First-principles data

a-HfO2 (6.7 OH/nm²), F atom (bonded to S; F-S 1.57 Å; one of 2 alike) of intact adsorbed SF4, adsorbed at a surface density of 0.84 × 10¹⁴ per cm² by r2SCAN on r2SCAN+rVV10 geometries (remark: one small patch, and a learned potential made the glass; less sure, as electrons probably drifted into a level that the hole pulls down) → QTAIM charge of F in the presence of the core hole, including the hole's charge 0.04 e, screening electrons gained by the adsorbate with the core hole (Bader count, which overstates charge transfer) 0.35
zincblende AlP, Ba substituting for Al (Ba_{Al}) by HSE (remark: not checked against measurements) → acceptor level (-/0) above Ev 1.29 eV, acceptor level (-/0) below Ec 0.99 eV
zincblende GeSi, Co substituting for Si (Co_{Si}) by r2SCAN with HSE06 band edges (remark: unreliable, as a larger cell changes the relaxation energy greatly; this method missed its lab check on levels) → lattice relaxation energy for electron capture by the 0 charge state 0.15 eV
Zn2SnO4 (P4122) with Hf on 3.12% of the Zn sites (7.7×10²⁰ cm⁻³), periodic array of neutral dopants, site beside 6 O, at the undoped r2SCAN lattice, no spin-orbit coupling by TASK on r2SCAN geometries (remark: not checked against measurements) → free electrons per dopant 2
Hf0.5Zr0.5O2/SiO2 on Si(001), Si atom (bonded to 1 O at 1.68 Å and 3 Si at 2.39 to 2.49 Å; 1.3 Å from the defect's centre; 0.3 Å into the Si from the Si/SiO2 interface at the channel's upper face) at an O vacancy (charge 0; 0.1 Å into the amorphous SiO2 from the Si/SiO2 interface at the channel's upper face) in a stack by r2SCAN ΔSCF on HSE06 geometries (remark: atoms' shifts narrowly missed their lab check; one small model of the interface; the frozen core made Si's shifts 12% too large in test molecules) → change in the same atom's Si 2p binding energy on introducing the defect -0.69 eV
Ge(110) surface with each topmost Ge atom bonded to one H atom, etch step (*Ge)(*GeH)2Ge• + CH3Cl(g) → (*Ge)(*GeH)2GeCl + CH3(g) (the dangling bond taking Cl from CH3Cl), 1.36 nm² supercell by HSE06-D3(BJ)//r2SCAN+rVV10 with a ωB97M-V cluster correction (remark: not checked against measurements) → energy change on adsorption of the intact reactant (negative if bound) -0.23 eV, energy of reaction for infinitely separated reactants and products -0.05 eV, energy of reaction from infinitely separated reactants to surface-bound products prior to desorption -0.19 eV, desorption energy E_des of the volatile product 0.14 eV
β-Ga2O3 (C2/m), Al on Ga's site next to a vacancy of O, on the Ga site with 6 O neighbours at a mean 2.00 Å and the O site with 4 Ga neighbours at a mean 2.01 Å, net spin 0 μB at charge +2 and 1 μB at charge +1, in a metastable form at charge +1 by HSE (remark: one charge is never the lowest (negative U); it has rearranged away from the named sites; the pair isn't bound at some charges) → configuration coordinate displacement ΔQ for the +2/+1 transition 2.83 amu^½ Å, max. atomic displacement, +2/+1 0.16 Å
InGaZnO4 (P2/m), W–vacancy defect pair (W_{In}–v_{Ga}), Ga and Zn ordered in rows, charge -1, spin 1/2, on the In site with 6 O at a mean 2.19 Å, about C1 symmetry, nucleus: In with 6 O at 2.12 to 2.26 Å, 3.34 Å from the atom with the most spin by r2SCAN on HSE06 geometries (remark: sensitive to the k-mesh) → NQCC of ¹¹⁵In 205 MHz, ∫(ρ↑ − ρ↓) dV over the atom's Voronoi cell 0.016 electrons
adsorbed indium cluster of 5 atoms on clean TaC(100), lowest-energy flat-lying configuration by r2SCAN+rVV10 → shortest In-In bond length in the cluster 3.19 Å, d_min(C_surf) 2.39 Å, Σq_Bader over the cluster atoms 0.65 e, net spin magnetization of the cluster by Hirshfeld partitioning 0.0 Bohr magnetons, adhesion energy relative to the free cluster frozen in its supported geometry (positive = bound) 8.01 eV
clean Ru(0001), band of the skeletal bend at C bonded to O, two Ru and W (mixed with the Ru-O stretch of O bonded to C and Ru; one mode per cell) at the reacting site after the step W(CO)5* → W(CO)4* + CO* (earlier: W(CO)6 dissociates at its bond to CO), 1.0 nm² supercell by r2SCAN+rVV10 (remark: not checked against measurements; the product may have lower forms) → infrared intensity I⊥ (per cell, field perpendicular to the surface plane) 0.6 km/mol
H substituting for one Mo atom at a depth of 2.1 Å in Mo(110), H sitting off-center within the vacancy, E_f of the vacancy included by BEEF-vdW on rescaled rev-vdW-DF2 geometries (remark: the same calculation in rev-vdW-DF2 missed its lab check on pure metals; metastable, as the impurity lies lower away from the site) → substitution energy of H for Mo, H from gaseous ½ H2, Mo returned to solid Mo 2.72 eV, segregation energy relative to the equivalent site 4.4 Å below the surface (negative if this site is favored) -0.02 eV
ZrC (Fm-3m), Ge migration by the vacancy mechanism, on Zr's site, paired with a vacancy of Zr, rich limits set by the pure elements or spontaneous vacancies, ignoring other compounds by RPBE on r2SCAN geometries (remark: the same calculation in r2SCAN missed its lab check; a lower path may be missing; diffusion in real samples may be far faster) → Q with thermal equilibrium vacancies (Zr-rich limit) 8.32 eV, Q with thermal equilibrium vacancies (C-rich limit) 7.45 eV
single adatom of Al at a step of type A (square microfacet) on Zr(0001) by transition-state theory on PBEsol (remark: the same calculation in r2SCAN+rVV10 missed its lab check on barriers; the prefactor is assumed, and may be tenfold off) → exchange rate per path for step descent at 25 °C 6.2e+10 s⁻¹, exchange rate per path for step descent at 100 °C 1.4e+11 s⁻¹
Al(acac)(CH3)2/Pt(111) adsorption complex, acac: acetylacetonate by rev-vdW-DF2 (remark: a bond is so stretched that an adsorbate may be little more than its pieces; some starts fell apart, so it may be short-lived) → vibrational zero-point energy change accompanying adsorption 0 eV, Bader net charge Q_ads 0.78 e, work-function difference between the surface with and without the adsorbate, one adsorbate per 1.69 nm² -0.94 eV, wavenumber of the stiffest harmonic adsorbate mode 3062 cm-1
clean GaP(110) slab, etch step (*P)2(*PH)GaBr → the surface without it + GaBr(g) (GaBr leaving; once the site has reacted with 1 HBr), surface unit cell of 1.25 nm² by RPBE//r2SCAN+rVV10 (remark: not checked against measurements; a spin crossing wasn't calculated; it's only for a move to another site; the saddle may be that of another motion) → overall activation barrier including product desorption (maximum energy increase from any state to a subsequent one) 2.59 eV
amorphous In-Ga-Zn oxide (In:Ga:Zn = 3:2:1), O atom (bonded to 2 Ga and 1 Zn at 1.83 to 2.06 Å), defect-free, quenched sample 7 by LAK on r2SCAN geometries (remark: such values missed their lab check; a learned potential made the glass; the sign means little, as η is near 1) → oxygen-17 quadrupolar coupling C_Q -3.11 MHz
amorphous In-Ga-O with In:Ga = 3:1, In atom (bonded to 6 O; 3.88 Å from the defect) at an O vacancy holding one H (charge -1; as H on metal; the missing O was bonded to 4 In; nearest metals In at 2.0 Å, In at 2.3 Å, In at 2.3 Å, In at 2.3 Å and In at 3.6 Å) by r²SCAN (remark: not checked against measurements; a learned potential made the glass; it may ionize in a larger cell; metals trap two of the electrons, and in HSE06 such forms are almost never as stable as charge +1; without the cell's charged background, about 0.2 eV higher per unit of positive charge; with the core hole its sign may differ) → initial-state In 1s core-level binding energy shift relative to the In average in the defect-free film -0.15 eV, initial-state chemical shift of the In 1s XPS binding energy from the same atom's defect-free value -0.24 eV
amorphous Ta3N5, one Ar atom, at one cell's bottleneck, in a ring of 5 Ta and 5 N atoms, centred 1.78 Å from the nearest atom of the undisturbed glass, closest contact Ar to N 2.44 Å by r2SCAN on r2SCAN+rVV10 geometries (remark: not checked against measurements; a learned potential made the glass; bonds of the glass change; a lower path may be missing; counted from a lower form of the glass) → diffusion barrier (highest point on the lowest-barrier path through the glass, relative to the lowest-energy site) 4.17 eV
monoclinic ZrO2 (P21/c), C–Ti defect pair (C_{O}–Ti_{Zr}), charge +1, spin 1/2, on the O site with 3 Zr at a mean 2.09 Å, about C1 symmetry, nucleus: Zr with 6 O at 2.04 to 2.28 Å and 1 C at 2.39 Å, 2.39 Å from the atom with the most spin by HSE (remark: not checked against measurements; this charge is never the stable one; the sign means little, as η is near 1) → ⁹¹Zr quadrupole coupling constant CQ -25.0 MHz, asymmetry parameter of the electric-field-gradient (EFG) tensor 0.98
Ti2AlC (P63/mmc), interstitial Au (Au_{i}) diffusion by r²SCAN → net atomic charge of Au from Bader analysis, lowest-energy state -2.96 e, magnetic moment of Au in the lowest-energy state 0 Bohr magnetons, defect-induced volume change upon relaxation, lowest-energy state 15.4 Å^3, minimum Au-Al distance in the ground state 2.35 Å, minimum Au-Ti distance in the ground state 2.87 Å
amorphous Ga-Zn-O with Ga:Zn = 5:1, Ga atom (with a share of the trapped electrons; neighbours O at 1.84, 1.91 and 1.94 Å; nearest metal Ga at 2.40 Å; 3.2 Å from the defect) at interstitial H (charge -1; as a hydroxyl; nearest metals Ga at 2.5 Å, Ga at 2.8 Å, Ga at 2.8 Å, Ga at 2.8 Å and Zn at 3.2 Å) by r²SCAN (remark: not checked against measurements; a learned potential made the glass; metals trap two of the electrons; without the cell's charged background, about 0.2 eV higher per unit of positive charge; with the core hole its sign may differ) → initial-state Ga 1s core-level binding energy shift relative to the Ga average in the defect-free film -0.06 eV, initial-state chemical shift of the Ga 1s XPS binding energy from the same atom's defect-free value 0.22 eV
SiClI* dissociation to SiI* and Cl* on Mo/Si-terminated t-MoSi2(110) by optB88-vdW//rev-vdW-DF2 (remark: not checked against measurements) → ΔE_rxn (species adsorbed separately) -0.15 eV
F diffusion along the coincidence interface of Rh(111) with two sheets of graphene, coincidence lattice of 13:16 surface meshes, azimuthal rotation 13.9°, graphene strained by -1.6% and -1.6% by r2SCAN+rVV10 (remark: the same calculation in r2SCAN missed its lab check; an idealized interface) → Q = E_f + Em along [-101] (E_f = 0 if no defect must form) 0.42 eV, Q = E_f + Em along [1-21] (E_f = 0 if no defect must form) 0.42 eV, activation energy difference relative to bulk diffusion, along the easiest direction -2.08 eV, effective boundary activation energy with segregation, Qgb + E_seg, minus the bulk activation energy (lowest-Q direction) -5.30 eV
a-Al2O3 (7.2 OH/nm²), Cl atom (bonded to Mo; accepting 2 H bonds from O; one of 4 alike) of intact adsorbed MoCl5, adsorbed at a surface density of 0.90 × 10¹⁴ per cm² by r2SCAN ΔSCF on r2SCAN+rVV10 geometries (remark: not checked against measurements; one small patch, and a learned potential made the glass; the surface is metastable, as it has a lower form) → ΔBE(Cl 2p3/2) vs. Cl bonded to H in HCl(g) -3.62 eV, initial-state component of the Cl 2p3/2 binding energy shift with respect to Cl bound to H in gaseous HCl -0.79 eV, screening contribution to the Cl 2p3/2 binding energy shift with respect to Cl bound to H in gaseous HCl -2.83 eV
gaseous [GaH3]2, name: gallium trihydride dimer by binary-encounter-Bethe (BEB) theory on Hartree-Fock orbitals with an ωB97M-V threshold (remark: this method missed its lab check) → peak value of the total electron ionisation cross-section Q_ion 8.09 Å²
bare GaN(10-10), ordered monolayer of the carboxylic acid C13H10O2 (R-COOH → RCOO* + H*, R = biphenyl-4-yl, H* on a surface anion), 2.43 molecules per nm², 2 per cell by rev-vdW-DF2 (remark: not checked against measurements) → monolayer formation energy per molecule from the uncoated substrate and the vapor (negative values favorable) -3.97 eV, reaction energy per unit area relative to the uncoated surface and gas-phase molecules (negative = favorable) -9.7 eV/nm²
[As(C4H3O6)(OH)]- (solvent: water), trigonal pyramidal, singlet, ligand bound by 1 alcohol O and 1 carboxyl O, protonated at alcohol O; ligand, in any protonation state: L-tartrate by B3LYP-D4/C-PCM with no outer waters → r(As–O), ligand alcohol 1.825 Å, arsenic–carboxyl oxygen bond length 1.911 Å, arsenic–hydroxide bond length 1.781 Å
amorphous In-Ga-Zn oxide (In:Ga:Zn = 2:1:1), O atom (bonded to 2 In and 1 Zn; to 3 In and 1 Zn without the defect; 3.06 Å from the defect) at an O vacancy (charge +2; the missing O was bonded to 1 In and 2 Ga; nearest metals Ga at 1.7 Å, Ga at 2.2 Å, In at 2.3 Å, Zn at 3.1 Å and In at 3.3 Å) by r²SCAN (remark: such values missed their lab check; a learned potential made the glass; includes a lasting rearrangement of the glass) → oxygen-17 quadrupolar coupling C_Q 1.73 MHz, EFG tensor asymmetry 0.50
solution-phase reaction SiF3(SiH2CH3) + HF → SiH3(CH3) + SiF4 (solvent: water), 1 molar in pure water, molecules treated as undissociated, explicit solvent omitted by LC-ωPBE-D3(BJ)/SMD//B3LYP-D4 (remark: checked against only a few measurements; the continuum hydrates HF too weakly) → change in Gibbs energy on reaction at 25 °C -114.3 kJ mol⁻¹
bixbyite-structure In2O3(111) surface hydroxylated with 3.4 bridge-bonded OH per nm², reaction O-InMe2* + O3 → O-InMe(CH2-OOOH)* (oxidant's insertion; following O-H* + InMe3 → O-InMe2* + CH4; the grafted In is bonded to one O and one OH of the surface), surface cell area 1.78 nm² by ωB97M-V//r2SCAN+rVV10 (remark: not checked against measurements) → energy of adsorption before reaction, with negative values for bound states -0.84 eV, reaction energy relative to the separated reactants -2.59 eV, reaction energy relative to the separated reactants, product at the best site found -2.73 eV
rhombohedral LaAlO3 (R-3c), Cr substituting for Al (Cr_{Al}), global-minimum configuration found for each charge state by HSE (remark: rough, as the host's stress is far from linear; not checked against measurements) → rate of change with pressure of ET − EV for the (+2/+1) level 2 meV/GPa, d(EC − ET)/dp, +2/+1 level -12 meV/GPa
GaAlSb2 (P-4m2), W on Ga's site, an ordered alloy by r2SCAN+rVV10 (remark: this charge state isn't settled) → nearest-neighbour W–Sb distance, charge state 0 2.64 Å, off-center displacement of W (charge state 0) 0.01 Å